Calculated properties

formula  symmetry  case  functional  result
RuNb15N16  Fmm2  dilute Ru solute  r2SCAN meta-GGA  dopant solution energy 2.69 eV; dopant ΔH_sol at saturation 2.69 eV; solute misfit volume ΔV 0.4 Å3; Eb (solute–vacancy) 0.32 eV
Ir1 Mn1 O4  No. 109  -  r2SCAN+rVV10  volumetric mass density 8.73 g/cm³; energy relative to competing phases 20 meV per atom; cohesive energy 5.26 eV/atom
CrZr2O6  P-1  -  r2SCAN+U+rVV10  largest site-resolved magnetic moment 1.82 μ_B; μ_0M_s 0.27 T; energy by which FM order is favored over the best competing order 5 meV per magnetic atom
Ga1 Ge15 Hf24  No. 44  dilute Ga dopant  r2SCAN meta-GGA  dopant solution energy -0.60 eV; dopant ΔH_sol at saturation 0.10 eV; solute misfit volume ΔV 0.7 Å3; Eb (solute–vacancy) -0.33 eV